DFT results

r2SCAN meta-GGA gives Cs2InCrI6 (Fm-3m) an electron mass in the lightest direction of 1.74 mₑ, an electron mass in the heaviest direction of 16.5 mₑ, a density-of-states mass of the electrons of 9.06 mₑ, an electrons' distance to the next band at their edge of 0.00 eV, an electrons' least distance to the next band, among the states near their edge of 0.00 eV and a hole mass in the lightest direction of 0.25 mₑ. PBEsol, of the electrons alone predicts that Li5OBr3 (Immm) has a refractive index of 1.878 and a birefringence of 0.023. r2SCAN meta-GGA predicts that NaBa2PbH (P4/mmm) has a net moment of 0.00 μB per atom. r2SCAN meta-GGA gives Li6AlSi2 (P-6m2) an energy of formation of -0.20 eV per atom. vdW-DF-cx predicts that ZrSnO3 (R-3) has a net moment of 0.00 μB per atom. As measured, ZrNiSn (F-43m) has a density of 7.81 g/cm³ (MgAgAs type, X-ray density, X-ray powder diffraction). r2SCAN meta-GGA predicts that half-Heusler ZrNiSn (F-43m) has a density of 7.81 g/cm³ and a cohesive energy of 5.29 eV/atom. r2SCAN meta-GGA predicts that SrCuGa (P-6m2) has an energy of formation of -0.29 eV per atom. r2SCAN meta-GGA predicts that Mg2NiZn3 (P63/mmc) has a width of the hyperbolic range of photon energy of 0.00 eV, a chroma C* of 2, a lightness L* of 86, a redness a* of 2, a yellowness b* of 1 and a least plasma energy over polarisations of 4.29 eV. r2SCAN meta-GGA gives Li4Pd2HF (P-6m2) a resistivity at 300 K of a square wire 8 nm wide in r2SCAN of 10.3 μΩ cm. r2SCAN+rVV10 predicts that Pb5Bi2S8 (P-3m1) has a density-of-states mass of the electrons of 0.48 mₑ, an electron mass in the lightest direction of 0.22 mₑ, an electrons' distance to the next band at their edge of 0.23 eV, a density-of-states mass of the holes of 0.91 mₑ, a hole mass in the lightest direction of 0.44 mₑ and a hole mass in the heaviest direction of 49.59 mₑ. r2SCAN with spin-orbit coupling gives CaBi2Br2 (P-3m1) a spin splitting at the valence edge in r2SCAN of 0.000 meV, a Rashba coefficient of the valence edge in r2SCAN of 0.00 eV Å, a spin splitting at the conduction edge in r2SCAN of 0.000 meV, a Rashba coefficient of the conduction edge in r2SCAN of 0.00 eV Å and a valley splitting of the valence edge in r2SCAN of 0.000 meV. r2SCAN meta-GGA gives the ZrCuGe (112) surface (Pnma) a surface energy of 1.74 J/m². the Bethe-Salpeter equation (on r2SCAN's bands) predicts that cubic zirconium oxide sulfide has a binding energy of the lowest singlet exciton by the Bethe-Salpeter equation of 0.324 eV, a height of the first bright exciton above the lowest singlet of 0.000 meV and a height of the lowest singlet exciton above the lowest triplet of 66.5 meV. r2SCAN with independent particles and optB86b-vdW's gap gives Ge3As2Te6 (R-3m) an electronic permittivity by independent particles of 76.85 and a spread of the onset of absorption between polarisations of 0.19 eV. r2SCAN, averaged at 300 K gives cubic perovskite strontium metasilicate a mean hole mass of 1.58 mₑ. the Bethe-Salpeter equation (on r2SCAN's bands) gives Na2W2O7 (Cmce) (gap: G0W0) a binding energy of the lowest singlet exciton by the Bethe-Salpeter equation of 2.054 eV, a height of the first bright exciton above the lowest singlet of 318 meV, a separation of the lowest singlet from the first that isn't dark of 0.000 meV, a total oscillator strength of the first bright exciton of 0.44 per nm³, a best-polarised oscillator strength of the first bright exciton of 1.3 per nm³ and a height of the lowest singlet exciton above the lowest triplet of 352.3 meV. GGA-PBEsol gives scandium orthotantalate (ScTaO4) (I41md) a net moment of 0.00 μB per atom. vdW-DF-cx predicts that Hg3Ga2Te5Br2 (Amm2) has a density of 6.56 g/cm³. r2SCAN meta-GGA gives Hg2SnSe4 (I-42m) a calculated least direct gap of 0.71 eV. perturbation theory for the Raman spectrum (r2SCAN, on rev-vdW-DF2's modes) gives ScGeS3 (R-3) a scattering efficiency of the strongest Raman line above 50 cm⁻¹ of 4290.5 10⁻⁹ per cm and steradian, a scattering efficiency of all the Raman lines above 50 cm⁻¹, longitudinal ones aside of 10280.4 10⁻⁹ per cm and steradian and a share of the strongest Raman line in the spectrum's area of 42 %. r2SCAN meta-GGA gives BaAuSn3 (I4mm) a plasma energy in r2SCAN of 4.48 eV, a resistivity at 300 K of a square wire 8 nm wide in r2SCAN of 32.5 μΩ cm, a phonon-limited resistivity at 77 K by Ziman's formula in r2SCAN of 4.30 μΩ cm, a rise of the phonon-limited resistivity with temperature at 300 K in r2SCAN of 0.34 % per K, a Drude lifetime of the electrons at 300 K of 12.0 fs and a ratio of the highest to the lowest resistivity by direction in r2SCAN of 5.55. r2SCAN meta-GGA predicts that NaTCM (NaC4N3) (R-3c) has an energy of formation of 0.14 eV per atom. GGA-PBEsol gives La5YF18 (C2) a volume of 13.1 Å³ per atom. PBEsol, from the optical spectrum gives AgAl2 (I4/mmm) (wavelength: 633, thickness: 10) a plasma energy of the free electrons of 9.83 eV.